{"compound": "ScGaP2", "space_group": "R3m", "method": "r2SCAN", "E_form [eV per atom]": -0.83}
{"compound": "NaCdP", "space_group": "Pnma", "method": "optB86b-vdW", "cell volume per atom [Å^3/atom]": 20.9}